First-principles data

ZnSiN$_{2}$ (R3m) by vdW-DF-cx → hole conductivity effective mass (directional harmonic mean) 0.582 m_0
GeSi7 (P-43m), -1% uniaxial strain along [111] by Tersoff (force field) → average volume per atom 20.2 A^3/atom
ZrNbSiGe (Pmm2) by DFT (PBEsol) → mean density of states in a window of roughly ±0.2 eV centred on E$_{F}$ 0.483 states/eV per atom
2H-SiC, (10$\bar{1}$0) plane strained biaxially by +1.2% by PET-MAD-S 1.6 (machine-learned potential) → strain energy E$_{s}$ 4.545 meV atom⁻¹, average in-plane normal stress (+ tensile, − compressive) 5.833 GPa
ScSbSeTe$_{2}$ (R3m), (0001) plane strained biaxially by -3% by PBE+D3(BJ) → average volume per atom 26.7 A^3/atom
TiWO5 (I4mm), on the lattice of SnWO5 by DFT (PBE) → mean nearest-neighbour distance 1.892 Å, average distance from the Ti site to its 5 nearest neighbors 1.963 Å
ordered W$_{0.5}$Mo$_{0.5}$SeTe (P$\bar{6}$m2), (0001) plane strained biaxially by +1.5% by revPBE (remark: doubtful: the gap is so narrow that the bands may be inverted) → m$_{e}$* 0.63 m_0
WGeSi (I4mm) by DFT (PBE) (remark: doubtful: it includes the strain energy of another functional's geometry) → ΔE$_{f}$ -0.09 eV atom⁻¹
GeSiCSn (Pmm2) by rev-vdW-DF2 → average volume per atom 18.8 A^3/atom
SnSi3 (P3m1) by DFT (PBE) → average volume per atom 24.0 A^3/atom
Ga$_{5}$InN$_{6}$ (P4/mmm) by PET-MAD-S 1.6 (machine-learned potential) → stiffness matrix element C44 185.1 GPa, VRH Poisson's ratio 0.261, longitudinal sound velocity v$_{l}$ (polycrystalline) 7.356 km s⁻¹, S-wave velocity of the polycrystalline material 4.182 km s⁻¹, Debye temperature derived from elastic moduli 642.4 K
ordered In$_{0.75}$Ga$_{0.25}$P (R3m), [0001] axis strained uniaxially by +2% by DFT (PBE) → strain averaged over the two transverse directions -0.398 %
ordered Ga$_{0.5}$Al$_{0.5}$As$_{0.5}$Sb$_{0.5}$ (R3m), (0001) plane strained biaxially by -2% by r2SCAN meta-GGA → theoretical minimum vertical band gap 0.806 eV
AgBi$_{2}$ (R$\bar{3}$m) by DFT (PBE) (remark: without LO-TO splitting) → highest phonon wavenumber at q = 0 (without LO–TO splitting) 109 1/cm
vacancy-ordered double perovskite Cs$_{2}$SnCl$_{6}$, [001] axis strained uniaxially by +2.4% by DFT (PBEsol) → theoretical minimum vertical band gap 2.566 eV; vs measured: unstrained Cs2SnCl6 (vacancy-ordered double perovskite, Fm-3m): band gap = 3.9 eV
ordered Ge$_{0.25}$Si$_{0.75}$ (R3m), (0001) plane strained biaxially by -1.2% by GW (G0W0 from PBE) → theoretical bandgap 0.93 eV